(100) intermetallic MoIrAl surface (space group Imma, No. 74), 13.7 Å thick film; GAM; near-Fermi-level density of states (DOS, window half-width ≈ 0.2 eV): 0.746 states/eV per atom
(100) intermetallic NiAg2Zn5 surface (space group I4/mmm, No. 139), 8.0 Å thick film; r2SCAN (remark: doubtful); near-Fermi-level density of states (DOS, window half-width ≈ 0.2 eV): 0.286 states/eV per atom
intermetallic Ta4Co5, slab cut parallel to the (100) plane, t_film ≈ 12 Å, surface ∥ parent {110}_cubic, outermost Co → Rh; v2-sregTM; near-Fermi-level density of states (DOS, window half-width ≈ 0.2 eV): 0.781 states/eV per atom
palladium selenide Pd3Se (space group I-4, No. 82), (110) facet, 14.3 Å thick film; LDA; near-Fermi-level density of states (DOS, window half-width ≈ 0.2 eV): 0.524 states/eV per atom
(110) intermetallic SrCa3Zn2 surface (space group P4/mmm, No. 123), 10.5 Å thick film; PBEsol (remark: doubtful); near-Fermi-level density of states (DOS, window half-width ≈ 0.2 eV): 0.977 states/eV per atom
(110) intermetallic LiTiFePt surface (space group F-43m, No. 216), 6.2 Å thick film; r2SCAN+rVV10 (remark: doubtful); near-Fermi-level density of states (DOS, window half-width ≈ 0.2 eV): 0.698 states/eV per atom; spin polarization near EF: -50.06 %; largest local magnetic moment (spin contribution): 2.825 μB
Au2Cu3InSn6 (space group P-3m1), (10-10) surface, 11.2 Å film; WC; near-Fermi-level density of states (DOS, window half-width ≈ 0.2 eV): 0.412 states/eV per atom
barium calcium niobium oxide Ba2CaNbO6 (space group C2/m, No. 12), (010) facet, 5.9 Å thick film; r2SCAN; near-Fermi-level density of states (DOS, window half-width ≈ 0.2 eV): 0.887 states/eV per atom
Zr2Zn3 (space group Cmcm), (001) surface, 4.2 Å film; r2SCAN; near-Fermi-level density of states (DOS, window half-width ≈ 0.2 eV): 1.014 states/eV per atom
barium strontium copper germanide BaSrCuGe (space group R3m, No. 160), (11-20) facet, 8.6 Å thick film; r2SCAN+rVV10; near-Fermi-level density of states (DOS, window half-width ≈ 0.2 eV): 0.613 states/eV per atom
zirconium titanium carbide Zr4TiC5 (space group I4/mmm, No. 139); PBEsol; near-Fermi-level density of states (DOS, window half-width ≈ 0.2 eV): 0.148 states/eV per atom
(100) intermetallic Ti4VBi2 surface (space group I4/mcm, No. 140), 10.4 Å thick film; PBEsol; near-Fermi-level density of states (DOS, window half-width ≈ 0.2 eV): 1.098 states/eV per atom